| formula | space group | case | theory | remark | conduction-band effective mass [m_0] |
|---|---|---|---|---|---|
| ScBa2NbO6 | P4/mmm, No. 123 | ε_biax = +4.5% in the (001) plane, all other strains zero | PBE | doubtful | 0.50 |